Simulation summary

Formula & Space group & System & Theory & Remark & Only stable charge [e] \\
\hline
2H-MoSe2 & P63/mmc & interstitial Pd & r2SCAN+rVV10 with HSE06 band edges & a lower state may be missing; a further charge may be stable & 0.00 \\
Bi$_3$SbTe$_6$ & R-3m & Ar interstitial, alloy with an ordered atomic arrangement & r2SCAN+rVV10 with HSE06 band edges & a lower state may be missing; this method missed its lab check & 0.00 \\